wurtzite AlN(11-20) slab, d_slab = 4.7 Å; DFT-PBEsol; E_vac − E_VBM: 5.4 eV [measured: AlN (P63mc): ionisation energy 9.5 eV (air-exposed epitaxial film, unchanged after sputter and anneal, synchrotron ARUPS)]
α-MoGe2(0 0 1) slab, d_slab = 12.8 Å; rev-vdW-DF2; density of states N(E) averaged over approximately EF ± 0.2 eV: 0.376 states/eV per atom
Cd3ZnS2Se2 in Cm, (010) surface, 10.4 Å film; DFT-PBE; electron affinity χ: 4.3 eV
rhombohedral MgCdSnSiO6 in R3, gold substituting for magnesium (Au_Mg), 1 of 4 replaced; DFT-PBE (remark: doubtful: it includes the strain energy of another functional's geometry); substitution energy E_sub: 7.9 eV
orthorhombic MoReS4 in Pmma, isolated sheet, 2-layer; vdW-DF2; work function φ: 4.7 eV
MnFe in Pm-3m; DFT-PBEsol; a-axis length: 2.772 Å; density: 8.636 g cm⁻³; mean nearest-neighbour distance: 2.401 Å; shortest interatomic contact: 2.401 Å
GeSi3 in P3m1, P substituting for Si (site 5 of 9), 1 in 27; DFT-HSE06 (remark: doubtful); total spin moment ms of the cell: 1 μ_B
tetragonal MnCuZn2(1 1 0) slab in P4/mmm, d_slab = 3.8 Å; DFT-PBE; E_surf: 1.3 J/m^2